Computed values

C (Fd-3m), Al on C's site, charge 0, spin 1/2, about C3v symmetry | HSE06 | net spin magnetization summed over all Al sites: 0.06 electrons | net spin magnetization summed over all C sites: 0.94 electrons
NiAl (CsCl structure) Σ3 (111)[1-10] STGB containing Cl substituted for Ni, boundary loaded with 7.04 solute atoms per nm² | PBEsol + Landauer transport (remark: the same calculation in r2SCAN missed its lab check on pure metals' clean boundaries; the solute changed the boundary's structure; the solute may have parted the grains; may not be converged) | excess specific resistance relative to the clean boundary: 10.1 fΩ m² | RA product: 10.8 fΩ m² | average electron reflection coefficient: 92.1 % | conductance per area from the Landauer formula: 0.08515 ×10¹⁵ S/m²
gas-phase dissociation NEt⁺ (rearranged) → H2CN + CH3⁺, parent molecule: ethylnitrene | ωB97M-V//ωB97X-D3(BJ) (remark: not checked against measurements) | dissociation energy (T = 0 K): 3.82 eV
reaction HfCl* + H* → Hf* + HCl* on Si-terminated HfSi(210) (axes b < c < a) | harmonic transition-state theory on optB88-vdW//rev-vdW-DF2 (remark: the same calculation in rev-vdW-DF2 missed its lab check on barriers; freeing the products takes more than this barrier; no saddle, and the path may rise further; a reactant or product has no intact minimum) | log10 of the site-normalized forward rate constant in s⁻¹ at unit coverages, 200 °C: -13.6 | log10 of the site-normalized forward rate constant in s⁻¹ at unit coverages, 300 °C: -8.7 | log10 of the site-normalized forward rate constant in s⁻¹ at unit coverages, 400 °C: -5.2
outward diffusion of O at the Ru/Si-terminated CsCl-type RuSi(110) surface, 1.4 O atoms/nm², from its most stable site 2.15 to 4.3 Å deep to that up to 2.15 Å deep | BEEF-vdW + harmonic transition-state theory on rescaled rev-vdW-DF2 geometries and vibrations (remark: not checked against measurements) | log10 of the rate coefficient in 1/s at 200 °C: 9.2 | log10 of the rate coefficient in 1/s at 300 °C: 9.9 | log10 of the rate coefficient in 1/s at 400 °C: 10.3
transition state of the gas-phase reaction CH3C(O)OH + SiCl(OSiH3)3 → HCl + Si(OSiH3)3(OC(O)(CH3)), singlet path; second reactant: a molecular model of a chloride; surface modeled: silica | ωB97X-D3(BJ) | imaginary frequency ν‡ (absolute value): 89 1/cm | net charge of the first reactant fragment from Hirshfeld population analysis: 0.29 e
beta-Si3N4 (P63/m), C on Si's site, charge -2, C relaxed off the site, no free-carrier scattering, 1e20 defects/cm³, averaged over directions | PBEsol (partly with r²SCAN force constants) + T-matrix and Boltzmann transport (remark: the same calculation in r2SCAN missed its lab check on dopants that give free carriers; the defect's scattering is probably a little low; this method makes the pure crystal's conductivity far too high) | increase in inverse thermal conductivity at 300 K: 4.8 m K/kW
conversion of adsorbed AlH(CH3)2I and adsorbed TiI3 into adsorbed Al(CH3)2I and adsorbed TiHI3 on Al-terminated Al3Ti(110) | harmonic transition-state theory on rev-vdW-DF2 (remark: this method missed its lab check on barriers; a bond is so stretched that an adsorbate may be little more than its pieces; the saddle is only one stage's, and another may be higher; the barrier may be far too high, as the path may not begin at the reactant's lowest pose; DFT didn't follow the whole path) | log10 of the site-normalized forward rate constant in s⁻¹ at unit coverages, 200 °C: 6.3 | log10 of the site-normalized forward rate constant in s⁻¹ at unit coverages, 300 °C: 7.4 | log10 of the site-normalized forward rate constant in s⁻¹ at unit coverages, 400 °C: 8.1
initially clean Ir(111) after adsorption of 1.3 Cl atoms per nm², removal of one surface atom as Ir(g), 0.76 nm² supercell | rev-vdW-DF2//r²SCAN+rVV10 (remark: not checked against measurements; an upper bound) | E_rem, lowest value among the sites found, any ligands sourced from the surface: 8.89 eV
near-interfacial V_O defect with one H atom added, a-Al2O3 on a-In3GaZn2O8, 1.3 angstroms inside the In3GaZn2O8 (amorphous) from interface 1 | HSE06 (remark: one site in one model; one charge is only metastable; the glass itself may hold the carrier; the passivant doesn't stay bonded at the defect; includes a wider rearrangement of the stack; this method missed its lab check) | (+3/+1) charge transition level above the VBM of amorphous In3GaZn2O8: 2.67 eV
gaseous Mo(C2H4)(CO)4, name: tetracarbonyl(ethylene)molybdenum | ωB97M-V//ωB97X-D3(BJ) (remark: not checked against measurements; far from the other functionals) | adiabatic ionisation potential (AIP): 7.42 eV
(Al, P) co-doped monoclinic HfO2 (P21/c) with 6.25% Al and 6.25% P on the cation sites, zero pressure, one Hf28Al2P2O64 SQS | PBEsol (remark: not checked against measurements) | pseudocubic lattice parameter, shortest axis: 5.111 Å | b_pc (a_pc ≤ b_pc ≤ c_pc): 5.132 Å | largest pseudocubic lattice parameter: 5.304 Å
hydrogenated amorphous silicon carbonitride (SiCN:H) with 21% H (modelled as Si46N32C26H28), reaction Si-H + H2O → Si-OH + H2 of one molecule with one Si-H bond, at one 1.46 Å bond picked as typical, with the attacked Si bonded to 1 H and 3 N, and the leaving H to 1 Si | rev-vdW-DF2 on r²SCAN+rVV10 geometries (remark: the same calculation in r2SCAN+rVV10 missed its lab check on reaction energies; the glass is a bond-switching model; this glass's gap and easiest reactions may be those of defects) | E_products − E_reactants (free molecule and empty glass as reactants, byproduct removed to the gas phase): -0.73 eV
clean Cu(111), reaction Hf(MeCp)2Me(OMe) → Hf(MeCp)2(OMe)* + Me* (Hf(MeCp)2Me(OMe) = methoxo(methyl)bis(methylcyclopentadienyl)hafnium) at a full inhibitor layer of butylphosphonic acid (bound by BuPO3H2 → PC4H10O3* + ½ H2; 5.4 per nm²), supercell area 1.48 nm², p_gas = 10 Pa | transition-state theory on optB88-vdW//r²SCAN+rVV10 (remark: not checked against measurements; a product has no bond to the surface, and might desorb; a surface atom is drawn up, over an unknown barrier; from a constrained structure, not a true saddle; the inhibitors move aside, over an unknown barrier; the top may be a constrained point on the way into the layer; with estimated vibrations) | decadic logarithm of the reverse reaction rate constant, k in s⁻¹, at 250 °C: 8.6
isolated system of one neutral germanium atom and one neutral tungsten atom, state: lowest found, energy reference: free atoms | scalar-relativistic ωB97M-V (remark: not checked against measurements) | interaction energy at a separation of 0.35 Å: 8194.7 eV | interaction energy at a separation of 0.4 Å: 5551.6 eV | interaction energy at a separation of 0.45 Å: 3897.4 eV | interaction energy at a separation of 0.5 Å: 2802.8 eV | interaction energy at a separation of 0.6 Å: 1480.5 eV | interaction energy at a separation of 0.7 Å: 809.3 eV
Ir_6 cluster on the clean TiC(100) surface, lowest-energy structure found, unreacted with the surface | PBEsol (remark: the same calculation in r2SCAN+rVV10 missed its lab check; a larger cell may hold a lower, longer shape; rests on an intact structure that is metastable against reacting with the surface) | energy to remove one atom from the cluster as an isolated adatom: 2.19 eV
methylated a-SiO2 (SiOCH model) with 2.8 Si-CH3 and 1.4 OH per nm², reaction O-H* + SiMe3(NMe2) → O-SiMe3* + HNMe2 (SiMe3(NMe2) = (dimethylamino)trimethylsilane), supercell area 1.45 nm², p_gas = 10 Pa | transition-state theory on HSE06-D3(BJ)//r²SCAN+rVV10 (remark: not checked against measurements; one patch of a glass that a learned potential made; the slab may have a lower form) | Arrhenius desorption energy E_des of the gaseous product, T = 250 °C: 0.35 eV | log10 of the first-order rate constant for desorption of the gaseous product in s⁻¹ at 250 °C: 12.3
gas-phase dissociative electron attachment e⁻ + ZnMe(NSi2H6) → ZnMe⁻ + NSi2H6 | ωB97M-V//ωB97X-D3(BJ) (remark: not checked against measurements) | thermochemical threshold at 0 K: 3.27 eV
amorphous phase of In-Ga-Zn-O with 4:1:1 cation stoichiometry, O atom (bonded to 3 In and 1 Ga; to 2 In and 1 Ga without the defect; 3.63 Å from the defect) at interstitial H (charge -1; as a hydroxyl; nearest metals Ga at 2.4 Å, In at 2.6 Å, In at 2.7 Å, In at 2.8 Å and In at 3.2 Å) | r2SCAN (remark: not checked against measurements; a learned potential made the glass; metals trap two of the electrons, and in HSE06 such forms are almost never as stable as charge +1; includes a lasting rearrangement of the glass; without the cell's charged background, about 0.2 eV higher per unit of positive charge; with the core hole its sign may differ) | O 1s BE shift (initial state only) vs. mean O BE of the defect-free film: 0.10 eV | initial-state O 1s core-level binding energy shift relative to the same atom in the defect-free structure: -0.04 eV
gaseous FeI(CO)4, name: tetracarbonyliodoiron | ωB97M-V//ωB97X-D3(BJ) | contribution of iron 3d atomic orbitals to the molecular orbital that loses an electron on vertical ionization: 62 % | contribution of iodine 5p atomic orbitals to the molecular orbital that loses an electron on vertical ionization: 15 % | contribution of carbon 2p atomic orbitals to the molecular orbital that loses an electron on vertical ionization: 8 % | contribution of carbon 2s atomic orbitals to the molecular orbital that loses an electron on vertical ionization: 8 % | contribution of oxygen 2p atomic orbitals to the molecular orbital that loses an electron on vertical ionization: 4 % | root-mean-square (RMS) radius of the orbital from which the electron is removed in vertical ionization: 1.6 Å
HfO2 with the monoclinic P21/c structure, Eu acceptors on 12.5% of the cation sublattice, O-site vacancies (3.12%) providing charge compensation, zero pressure, one Hf28Eu4O62 SQS | r²SCAN+rVV10 | monoclinic angle: 98.8 deg | volume/cation: 35.19 Å3
lithium- and phosphorus-codoped wurtzite GaN, with 4.17% and 4.17% of cation sites occupied, respectively, zero external stress, random alloy modelled by one Ga44Li2P2N48 SQS, no domain walls | LDA (remark: not checked against measurements) | elastic stiffness coefficient c11 (Voigt notation): 347 GPa | elastic stiffness coefficient c12 (Voigt notation): 131 GPa | elastic stiffness coefficient c13 (Voigt notation): 96 GPa | elastic stiffness coefficient c33 (Voigt notation): 387 GPa | elastic stiffness coefficient c44 (Voigt notation): 92 GPa
wurtzite GaN alloyed with La at 8.33% of the cation sites, (0001) film, ε_xx = ε_yy = -3%, single SQS cell (Ga44La4N48), single ferroelectric domain | r2SCAN (remark: not checked against measurements) | elastic stiffness coefficient c11 (Voigt notation): 337 GPa | elastic stiffness coefficient c12 (Voigt notation): 165 GPa | elastic stiffness coefficient c13 (Voigt notation): 118 GPa | elastic stiffness coefficient c33 (Voigt notation): 375 GPa | elastic stiffness coefficient c44 (Voigt notation): 72 GPa
ferroelectric orthorhombic HfO2, Si(Hf), ground-state configuration in each charge state | HSE06 (remark: the supercell may bias an open shell's anisotropy; not checked against measurements) | formation enthalpy change ΔH_f of the defect (q = +1, E_F = E_VBM) at -1.5% hydrostatic volumetric strain: -50 meV | formation enthalpy change ΔH_f of the defect (q = +1, E_F = E_VBM) at +1.5% hydrostatic volumetric strain: 20 meV | formation energy at -2% (001) biaxial strain relative to the unstrained crystal, charge state +1, Fermi level at the valence band maximum: -129 meV | formation energy at +2% (001) biaxial strain relative to the unstrained crystal, charge state +1, Fermi level at the valence band maximum: -77 meV | formation energy change ΔE_form at the VBM for defect charge +1 (uniaxial stress ∥ [100], -1% strain): 54 meV | formation energy change ΔE_form at the VBM for defect charge +1 (uniaxial stress ∥ [100], +1% strain): -82 meV
H2Se adsorbed on the hydroxylated α-Al2O3 (0001) surface (15.3 bridging OH nm⁻²), undissociated, 0.73 molecules/nm² | RPBE-D3//r²SCAN+rVV10 (remark: not checked against measurements) | E_slab+ads − E_slab − E_ads,free: -0.47 eV
rutile TiO2 supercell (8 formula units) containing 1 oxygen vacancy and 2 Al substituting for Ti, lowest-energy arrangement considered, (101) film with in-plane lattice parameters fixed to those of RuO2, SG P1, axes as in ideal rutile | LDA (remark: the same calculation in PBEsol on the r2SCAN+rVV10 structure missed its lab check) | a-axis high-frequency permittivity ε_∞: 5.73 | ε_∞ (E ∥ b): 5.62 | cc component of the high-frequency dielectric tensor ε_∞: 6.57
an adlayer of N(CH3)2 on Sc/Si-terminated ScSi(010) (axes c < a < b), 1.16 nm² cell | optB88-vdW//rev-vdW-DF2 (remark: not checked against measurements; the surface itself rearranges; a forced packing, past saturation; the program warned about an electronic state) | average formation energy ΔE_form per adsorbed species at 6.9 adsorbates/nm², with gaseous CH4, NH3 and H2 as references: 1.47 eV
Si, nearest-neighbor H(i)–Ag(Si) pair, μ_tot(q = -1) = 1 μB, μ_tot(q = -2) = 0 μB | HISS (remark: this level is far from its measurements; such values missed their lab check) | vertical photoionisation energy for electron release from charge state -2: 0.17 eV | E_em for hole capture at q = -2 (vertical, if radiative): 1.25 eV
AlN(10-10), with one NH2 on each top Al and one H on each top N, after adsorbing 1.1 HCl per nm², removal of one surface atom as NH3(g), 0.93 nm² supercell | RPBE//r²SCAN+rVV10 (remark: not checked against measurements; an upper bound) | E_rem, lowest value among the sites found, any ligands sourced from the surface: 0.13 eV
lone molybdenum atom on a free-standing one-layer h-BN membrane with a 21.8° pentagon/heptagon tilt grain boundary of the N-N bonded type, relaxed adsorption geometry, approach from above | r²SCAN+rVV10 | Bader charge of Mo: 0.07 e | Mo magnetic moment (Hirshfeld): 5.70 μB | net spin moment: 6 μB | r_min(Mo–N): 3.17 Å | r_min(Mo–B): 3.28 Å
Pd2Si (P-62m), free-standing 0.19 nm thick (0001) film, 1 atomic layer, both faces Pd/Si-terminated and cut 1.75 Å above the next Pd/Si layer | PBEsol on rescaled r²SCAN geometries (remark: this method missed its lab check on elements' work functions; may not be converged in k-points) | work function: 4.88 eV
gaseous Zr(GeH3)Cl3⁺, doublet, cation of: trichloro(germyl)zirconium | ωB97X-D3(BJ) | vibrational zero-point energy: 0.719 eV | lowest harmonic wavenumber ν̃_min: 39 1/cm | highest ν_harm: 2291 1/cm